Calculated properties

r2SCAN+rVV10 gives the ligand transfer O* + CCl4 → O-CCl3* + Cl*, which hands Cl to a top Mg atom (originally bonded to 5 O) on MgO(100) at zero adsorbate coverage (1.41 nm² cell) (remark: the ligand ends on another atom) a Cl-Mg distance in the product between the atoms that were meant to bond of 3.81 Å and a length of the new C-O bond in the product of 1.32 Å.